Calculated properties

We ran r2SCAN+rVV10 on the band of the Si-B stretch of BH2 bonded to Si and Sn (one mode per cell) at the reacting site after the step BH3(g) → BH2* + H* (at the two atoms of one dimer (bare Si and bare Sn)) on (2×1) reconstruction of clean Si(001) (supercell cross-section 2.4 nm²) (remark: the product may have lower forms) and found that its harmonic wavenumber is 503 cm-1 and its harmonic wavenumber with D in place of H is 478 cm-1.

When an O atom (bonded to 2 Ga and 1 Zn; 2.70 Å from the defect) at an O vacancy (charge 0; the missing O was bonded to 2 Ga and 1 Zn; nearest metals Ga at 1.2 Å, Ga at 1.6 Å, Zn at 2.1 Å, Zn at 2.8 Å and Ga at 3.2 Å) in amorphous ternary oxide containing gallium and zinc in a mole ratio of 1 to 1 is calculated with LAK on r2SCAN geometries (remark: such values missed their lab check; a learned potential made the glass; the sign means little, as η is near 1), the quadrupole coupling C_Q of ¹⁷O is -4.01 MHz.

We ran RPBE//rev-vdW-DF2 on the reaction CHCCO* → CHC* + CO* on Rh(100) (remark: not checked against measurements) and found that its reaction energy (each species adsorbed separately) is -0.92 eV.

We ran HSE06 on oxygen-site sulfur in monoclinic ZrO2 (charge +1, spin 1/2, on the O site with 3 Zr at a mean 2.09 Å, about C1 symmetry, nucleus: O with 3 Zr at 2.07 to 2.25 Å and 1 S at 2.34 Å, 2.34 Å from the atom with the most spin) (remark: this charge is never the stable one) and found that its principal ¹⁷O hyperfine value (smallest in size) is -8.82 MHz, its principal ¹⁷O hyperfine value (middle in size) is -9.54 MHz, its principal ¹⁷O hyperfine value (largest in size) is -147 MHz and its core-polarization part of the isotropic ¹⁷O hyperfine coupling is 39.7 MHz.

We ran PBEsol on HSE06 geometries on C on O's site next to F on O's site in alpha-Al2O3 (R-3c) (charge +1, spin 1, about C1 symmetry, nucleus: Al with 5 O at 1.85 to 1.99 Å and 1 C at 1.97 Å, 1.97 Å from the atom with the most spin) (remark: the ground state is unsure) and found that its quadrupole coupling eQVzz/h of ²⁷Al is -7.97 MHz and its net spin on the atom (in its Voronoi cell) is 0.038 electrons.

When a C atom (bonded to 3 H and C; one of 4 alike) of intact adsorbed Si(OEt)4 on Ge(100)-p(2×2) (clean, buckled dimers) (coverage = 0.78/nm2) is calculated with PBEsol ΔSCF on r2SCAN+rVV10 geometries (remark: its lab check passed, but had no case like this), the core-level C 1s binding energy (from the vacuum level of the adsorbate-free surface, calibrated to one measured line) is 289.86 eV.

We ran PBEsol on polar orthorhombic (Pca21) HfO2 with Y on 6.25% of the cation sites and compensating vacancies on 1.56% of the O sites (clamped to the polar phase's (001) plane at 0% biaxial strain, in its own lowest orientation, one quasi-random Hf30Y2O63 cell) (remark: not checked against measurements) and found that its shortest edge of the pseudocubic cell is 5.033 Å, its middle edge of the pseudocubic cell is 5.071 Å and its longest edge of the pseudocubic cell is 5.241 Å.

We ran LDA on r2SCAN+rVV10 geometries on a vacuum-separated HfO2 (010) slab containing 6 cation planes and constructed from the non-centrosymmetric orthorhombic structure (space group Pca2_1) (peroxide-type oxygen adsorption on both sides, 1 O per side per 26 Å² cell, polar c-axis) (remark: not checked against measurements; the bare film is only metastable) and found that its energy change from the bare film (per O added as a peroxide, taking up O2, negative if favorable) is -0.054 eV.

We ran PBEsol ΔSCF on r2SCAN+rVV10 geometries on a C atom (bonded to 3 H and C; 0.9 Å above the adsorbate-free surface's top heavy atom) of intact adsorbed iPrOH on dried amorphous SiO2 substrate with exposed, strained silicon sites and 1.4 × 10¹⁴ free OH groups per cm² (coverage = 0.69/nm2) (remark: not checked against measurements; one small patch, and a learned potential made the glass; the surface is metastable, as it has a lower form; at best metastable, as a reacted form is lower) and found that its core-level C 1s binding-energy shift (relative to C bonded to 3 H and C in gaseous iPrOH, a mean over 2 such atoms) is 0.51 eV.

When B on Si's site next to C on Si's site in 4H-SiC (P63mc) (4H polytype, charge 0, spin 1/2, on the quasi-cubic site of Si and the quasi-cubic site of Si, about C1 symmetry, nucleus: Si with 4 C at 1.87 to 1.90 Å, 1.9 Å from the atom with the most spin) is calculated with HSE06 (remark: the isotropic part lacks core polarization), the principal ²⁹Si hyperfine value (smallest in size) is 32.4 MHz, the principal ²⁹Si hyperfine value (middle in size) is 32.6 MHz and the principal ²⁹Si hyperfine value (largest in size) is 34.7 MHz.

We ran PBEsol on HSE06 geometries on an N dangling bond (backed by two Si) (charge +1; 0.2 Å into the Si0.75Ge0.25 from the interface; nearest its centre are N at 0.0 Å, Si at 1.7 Å and Si at 1.7 Å) in a stack of nitrided SiO2/Si0.75Ge0.25(110) (strained to Si) (remark: atoms' shifts narrowly missed their lab check; one small model of the interface; the defect has rebonded away from its first site) and found that its initial-state O 1s binding-energy shift caused by the defect (one atom 2.8 Å from the defect's centre, the higher in value of 2 sorts there) is 0.59 eV, its initial-state Si 2p binding-energy shift caused by the defect (one atom 3.0 Å from the defect's centre) is 0.28 eV, its initial-state Si 2p binding-energy shift caused by the defect (one atom 3.4 Å from the defect's centre) is 0.45 eV, its initial-state Si 2p binding-energy shift caused by the defect (one atom 3.6 Å from the defect's centre) is 0.47 eV, its initial-state O 1s binding-energy shift caused by the defect (one atom 3.6 Å from the defect's centre) is 0.44 eV and its initial-state Si 2p binding-energy shift caused by the defect (one atom 3.7 Å from the defect's centre) is 0.70 eV.

When an O atom (bonded to 2 In and 1 Ga; 3.84 Å from the defect) at interstitial H (charge -1; as H on metal; nearest metals In at 1.8 Å, In at 1.9 Å, Zn at 3.0 Å, In at 3.2 Å and Ga at 3.2 Å) in a-In–Ga–Zn–O with cation ratio In:Ga:Zn = 3:2:1 is calculated with HSE06 on r2SCAN geometries (remark: such values missed their lab check; a learned potential made the glass; usually not the lowest form at this charge; includes a lasting rearrangement of the glass), the quadrupole coupling C_Q of ¹⁷O is 2.85 MHz.